Cs2ScInI4Br2 [P-1] was studied in AM05 (remark: doubtful), where its hole effective mass (harmonic mean over directions) equals 0.654 mₑ.
Within HSE06+D3(BJ), trigonal TiSn2S2Se4 [#156] is found to have a computed electronic band gap of 0.82 eV.
trigonal Ga2AlPt9 [#164] was studied in r²SCAN, where its atomic volume equals 14.9 Å³ per atom.
Within r²SCAN, hexagonal CdBaSe2 [#194] is found to have a hole effective mass (harmonic mean over directions) of 0.397 mₑ.
orthorhombic Ti2WHfSi4 [#25] was studied in HISS, where its DOS near EF (about ±0.2 eV) equals 0.348 states/eV per atom.
orthorhombic MoNbTi2N2 [#44] (in the Ti2VMoN2 lattice) was studied in r²SCAN, where its bulk resistivity at room temperature equals 72.8 uOhm cm.
tetragonal GaPt2Sr2Ge [#99] was studied in HSE, where its computed electronic band gap equals 0.00 eV.
Within HSE, Cd2Mg3ZnSe6 [P1] (remark: without LO-TO splitting) is found to have a highest optical phonon frequency at Γ of 293 1/cm.
rhombohedral Ga2Al3PBi4 [#160] was studied in HSE, where its DOS near EF (about ±0.2 eV) equals 0.025 states/eV per atom.
Within GGA-PBEsol, monoclinic SnMg2Cs2Te4 [#12] is found to have a static dielectric constant ε0 of 21.1.
trigonal Cd3BeSTe3 [#156] was studied in r²SCAN, where its average electron effective mass equals 0.16 mₑ.
2H-GaAs ((11-20) in-plane biaxial strain of -1.5%, no out-of-plane cell relaxation) was studied in bond-order (force field), where its elastic strain energy equals 5.867 meV atom⁻¹ and its avg. in-plane stress (+ = tension) equals -2.837 GPa.